{"formula": "rhombohedral aluminum carbide", "sg": "R-3m", "case": "neutral carbon-site vacancy (6-fold site), 49 atoms per supercell", "xc": "DFT-PBE", "maximum local spin moment [Bohr magnetons]": 0.058}
{"formula": "SbI3Cl8", "sg": "P-1", "case": "oxygen on the chlorine site (site 2 of 4), substituted fraction x = 1/24", "xc": "PBE+D3", "net spin magnetisation per cell [Bohr magnetons]": 1.001, "maximum local spin moment [Bohr magnetons]": 0.338}